Simulation summary

amorphous SiO2 film with TiN(001) top and bottom electrodes and 1.7 × 10¹⁴ cm⁻² of extra oxygen, Si atom (bonded to 3 O at 1.61 to 1.71 Å and 1 Si at 2.46 Å; 1.5 Å from the defect's centre; 3.0 Å into the amorphous SiO2 from the electrode's outer plane) at an O vacancy (3.9 Å into the amorphous SiO2 from the electrode's outer plane) in a stack
functional: PBEsol ΔSCF on r2SCAN geometries
remark: atoms' shifts narrowly missed their lab check; one small model of the interface; the shift's zero is unsure by a few tenths of an eV; the frozen core made Si's shifts 12% too large in test molecules
core-level Si 2p binding-energy shift (relative to the mean line 3 to 5.5 Å from the metal in the amorphous SiO2 without the defect): -1.10 eV
initial-state part of the Si 2p shift (relative to the mean line 3 to 5.5 Å from the metal in the amorphous SiO2 without the defect): -0.29 eV
final-state (screening) part of the Si 2p shift (relative to the mean line 3 to 5.5 Å from the metal in the amorphous SiO2 without the defect): -0.81 eV

HfO2/Si(001) interface, Si atom (bonded to 1 H at 1.51 Å, 1 O at 1.65 Å and 2 Si at 2.39 to 2.42 Å; bonded to the added H; 0.1 Å into the Si from the interface) at an O vacancy with added 2 H (charge 0; at the interface) in a stack
functional: PBEsol ΔSCF on HSE06 geometries
remark: atoms' shifts narrowly missed their lab check; one small model of the interface; the frozen core made Si's shifts 12% too large in test molecules
core-level Si 2p binding-energy shift (relative to the mean line inside the Si without the defect): 1.04 eV
initial-state part of the Si 2p shift (relative to the mean line inside the Si without the defect): 0.66 eV
final-state (screening) part of the Si 2p shift (relative to the mean line inside the Si without the defect): 0.38 eV

HfO2/SiO2 bilayer on (001)-oriented Si0.75Ge0.25 epitaxially strained to the Si lattice, Si atom (bonded to 1 F at 1.63 Å, 1 O at 1.65 Å, 1 Si at 2.35 Å and 1 Ge at 2.43 Å; bonded to the added F; 0.3 Å into the Si0.75Ge0.25 from the Si0.75Ge0.25/SiO2 interface at the channel's upper face) at an O vacancy with added 2 F (charge 0; 0.2 Å into the Si0.75Ge0.25 from the Si0.75Ge0.25/SiO2 interface at the channel's upper face) in a stack
functional: r2SCAN ΔSCF on HSE06 geometries
remark: atoms' shifts narrowly missed their lab check; one small model of the interface; the alloy is an ordered stand-in; the frozen core made Si's shifts 12% too large in test molecules
core-level Si 2p binding-energy shift (relative to the mean line inside the Si0.75Ge0.25 without the defect): 2.25 eV

wurtzite GaN (P63mc), Sc on Ga's site next to Si on Ga's site, charge +1, atom: Si with 4 N at 1.75 to 1.79 Å, part of the defect
functional: r2SCAN ΔSCF
remark: such values missed their lab check; the frozen core may make Si's shifts 10 to 20% too large
core-level Si 2p binding-energy shift (relative to Si on Ga's site at charge +1): -0.09 eV
initial-state part of the Si 2p shift (relative to Si on Ga's site at charge +1): -0.09 eV
final-state (screening) part of the Si 2p shift (relative to Si on Ga's site at charge +1): 0.00 eV

SiO2/4H-SiC(11-20) structure after nitridation, Si atom (bonded to 1 O at 1.61 Å, 2 N at 1.72 to 1.87 Å and 1 C at 1.86 Å; 2.0 Å from the defect's centre; 0.7 Å into the 4H-SiC from the interface) at interstitial H (charge +1; 1.9 Å into the 4H-SiC from the interface) in a stack
functional: HSE06 ΔSCF
remark: atoms' shifts narrowly missed their lab check; one small model of the interface; the frozen core made Si's shifts 12% too large in test molecules
core-level Si 2p binding-energy shift (relative to the mean line inside the 4H-SiC without the defect): 2.38 eV

Si3N4 capped with SiO2, Si atom (bonded to 4 O at 1.66 to 1.79 Å and 1 N at 1.71 Å; bonded to the added O; 0.2 Å into the amorphous SiO2 from the interface) at interstitial O (charge -2; 0.8 Å into the amorphous SiO2 from the interface) in a stack
functional: PBEsol ΔSCF on HSE06 geometries
remark: atoms' shifts narrowly missed their lab check; one small model of the interface; atoms move off their sites; the frozen core made Si's shifts 12% too large in test molecules; includes this model's interface dipole
core-level Si 2p binding-energy shift (relative to the mean line inside the amorphous Si3N4 without the defect): -1.31 eV
initial-state part of the Si 2p shift (relative to the mean line inside the amorphous Si3N4 without the defect): -1.79 eV
final-state (screening) part of the Si 2p shift (relative to the mean line inside the amorphous Si3N4 without the defect): 0.48 eV

SiO2/GaN stack with interfaces on the polar GaN faces, Si atom (bonded to 3 O at 1.58 to 1.60 Å and 1 F at 1.68 Å; bonded to the added F; 2.0 Å into the amorphous SiO2 from the interface at the Ga face (0001) of GaN) at an O vacancy with added F (charge 0; spin moment 1 μB; 1.0 Å into the amorphous SiO2 from the interface at the Ga face (0001) of GaN) in a stack
functional: r2SCAN ΔSCF on HSE06 geometries
remark: atoms' shifts narrowly missed their lab check; one small model of the interface; the mean of any spin-split line; the frozen core made Si's shifts 12% too large in test molecules
core-level Si 2p binding-energy shift (relative to the mean line inside the amorphous SiO2 without the defect): 0.21 eV

SiO2/Si(110) interface, Si atom (bonded to 2 H at 1.48 to 1.50 Å and 2 Si at 2.33 to 2.34 Å; bonded to the added H; 0.1 Å into the Si from the interface) at interstitial H (charge -1; 1.3 Å into the amorphous SiO2 from the interface) in a stack
functional: PBEsol ΔSCF on HSE06 geometries
remark: atoms' shifts narrowly missed their lab check; one small model of the interface; the frozen core made Si's shifts 12% too large in test molecules
core-level Si 2p binding-energy shift (relative to the same atom without the defect): -0.44 eV
initial-state part of the Si 2p shift (relative to the same atom without the defect): -0.65 eV
final-state (screening) part of the Si 2p shift (relative to the same atom without the defect): 0.21 eV

pseudomorphic Si0.5Ge0.5 on Si(001), Si atom (bonded to 4 Si at 2.34 to 2.36 Å; 3.9 Å from the defect's centre; 3.4 Å into the Si from the interface) at a Si vacancy (charge 0; 3.4 Å into the Si from the interface) in a stack
functional: r2SCAN ΔSCF on HSE06 geometries
remark: atoms' shifts narrowly missed their lab check; one small model of the interface; the frozen core made Si's shifts 12% too large in test molecules; includes this model's interface dipole
core-level Si 2p binding-energy shift (relative to the mean line inside the Si0.5Ge0.5 without the defect): -0.19 eV

a-Al2O3/a-SiO2 stack, Si atom (bonded to 4 O at 1.58 to 1.81 Å; 2.4 Å from the defect's centre; 4.5 Å into the amorphous SiO2 from the interface) at an O vacancy (charge +2; 2.9 Å into the amorphous SiO2 from the interface) in a stack
functional: PBEsol ΔSCF on HSE06 geometries
remark: atoms' shifts narrowly missed their lab check; one small model of the interface; a final state kept from drawing electrons into an empty level; the frozen core made Si's shifts 12% too large in test molecules
core-level Si 2p binding-energy shift (relative to the same atom without the defect): 2.60 eV
initial-state part of the Si 2p shift (relative to the same atom without the defect): 2.65 eV
final-state (screening) part of the Si 2p shift (relative to the same atom without the defect): -0.05 eV

4H-SiC (P63mc), interstitial Fe, 4H polytype, charge +2, atom: Si with 4 C at 1.79 to 1.96 Å and 1 Fe at 2.11 Å, 2.1 Å from the defect
functional: r2SCAN ΔSCF
remark: such values missed their lab check; the frozen core may make Si's shifts 10 to 20% too large
core-level Si 2p binding-energy shift (relative to the same site in the perfect crystal): 1.24 eV
core-level Si 2p binding-energy shift (relative to the mean over Si's sites in the perfect crystal): 1.26 eV
initial-state part of the Si 2p shift (relative to the same site in the perfect crystal): 1.36 eV
final-state (screening) part of the Si 2p shift (relative to the same site in the perfect crystal): -0.12 eV

HfSiO4 (I41/amd), Ti on Hf's site next to interstitial H, charge +1, atom: Si with 4 O at 1.60 to 1.71 Å, 2.2 Å from the defect
functional: r2SCAN ΔSCF
remark: such values missed their lab check; the frozen core may make Si's shifts 10 to 20% too large
core-level Si 2p binding-energy shift (relative to the perfect crystal): 0.83 eV
initial-state part of the Si 2p shift (relative to the perfect crystal): 0.80 eV
final-state (screening) part of the Si 2p shift (relative to the perfect crystal): 0.03 eV